Crystal, Symmetry, System, Method, Computed energy gap [eV], observed
Co5InAl4, P4/mmm, -, HSE06, 0.00, -
CoIn2, Fddd, -, HSE06, 0.00, -
tetragonal FeHf4(100), "I4/m, no. 87", 3.8 Å slab, HSE06, 0.00, -
In2MnNiO6, P21/c, "(010) surface, 10.6 Å film", r2SCAN+rVV10, 1.21, -
FeCoPd2P2, P-4m2, -, HSE06, 0.00, -
orthorhombic GeMgP2, "Fdd2, no. 43", -, N12-SX, 2.31, "GeMgP2 (sphalerite, F-43m): band gap = 2.0 eV"
monoclinic As4MoV(010), "Cm, no. 8", 4.9 Å slab, HSE12s, 0.00, -
orthorhombic AlCuNi(001), "Cmcm, no. 63", 5.7 Å slab, PBEsol, 0.00, -